Calculated properties

Compound, Space group, Case, Method, Remark, Result
GaVC2, Cm, +1.5% biaxial strain in the (001) plane, r2SCAN, doubtful, hole effective mass (harmonic mean over directions) 1.494 m0
PbGeCSi, P3m1, -, PBEsol, without LO-TO splitting, highest phonon wavenumber at q = 0 (without LO–TO splitting) 731 1/cm
Al₂SeS, R3m, at 3 GPa, LDA, -, volume 20.8 Å³/atom
La₂ScLuO₆, Pm, +0.5% uniaxial strain along [001], PBE, -, calculated minimum direct band gap 3.764 eV
BaPS₃, P2₁/c, -, r2SCAN, -, hole effective mass (harmonic mean over directions) 1.311 m0
SnGeSi4, Imm2, -, PET-MAD-S 1.6 (machine-learned potential), -, Voigt–Reuss–Hill shear modulus 43.25 GPa; modulus of elasticity (Hill average) 108.7 GPa
Mg₂SnGeO₆, R3, +1% biaxial strain in the (0001) plane, HSE06@PBE, -, calculated energy gap 4.43 eV
RuFe, Pm-3m, -, PBE, -, E_form 0.17 eV/atom